Calculated properties

Compound  Symmetry  Method  Result
Br2 S2 Ti1  C2/m  HSE06+D3  average distance between Ti and its 8 nearest neighbours 2.556 angstrom
Nb4Ta3TiSi4  C2/m  r2SCAN  average distance between Ti and its 8 nearest neighbours 2.645 angstrom; average distance between Ta and its 8 nearest neighbours 2.672 angstrom
Al2 Co4 Nb1 Ni2 Ti3  Cm  r2SCAN  average distance between Ti and its 8 nearest neighbours 2.529 angstrom; average distance between Nb and its 8 nearest neighbours 2.556 angstrom